| compound | system | theory | remark | ΔH_rxn at 298 K [kJ mol⁻¹] |
|---|---|---|---|---|
| the gas-phase reaction NH3 + cyclo[NHSiH2NHSiH2] → NH2SiH2NHSiH2NH2 | second reactant: a molecular model of a silazane ring of two Si; surface modeled: silicon nitride | PW6B95-D3(BJ)//ωB97X-D3(BJ) | not checked against measurements; a structure keeps a stray imaginary mode | -79.5 |